Computed values

The reaction OH* + NH3 → NH2* + H2O (surface group's replacement) on α-cristobalite SiO2(101) with 4.9 single silanols per nm² (1.63 nm² cell) was studied in HSE06-D3(BJ)//r2SCAN+rVV10 with a CCSD(T) cluster correction (remark: not checked against measurements; a higher saddle may lie on the way), where its activation barrier (from the adsorbed state) equals 1.90 eV, its transition-state energy (relative to the separated reactants) equals 1.20 eV and its reverse barrier (from the adsorbed products) equals 1.44 eV. The etch step (*Ge)2(*GeH)Ge(SH) + HF(g) + H2O(g) → (*Ge)2(*GeH)GeF + H2O(g) + H2S(g) (HF replacing SH, with H2O as the proton's relay) on Ge(100)-(2×1) with one SH and one H on each dimer, all SH on the same side of the dimer row (one Ge atom whose starting neighbours are S at 2.26, Ge at 2.45, Ge at 2.46 and Ge at 2.50 Å, A = 1.28 nm²) was studied in HSE06-D3(BJ)//r2SCAN+rVV10 (remark: r2SCAN+rVV10 missed its lab check on barriers), where its activation barrier (from the adsorbed state) equals 1.22 eV, its transition-state energy (relative to the separated reactants) equals 0.17 eV, its reverse barrier (from the adsorbed products) equals 0.15 eV and its overall barrier (largest rise from any state to a later one, desorption included) equals 1.46 eV.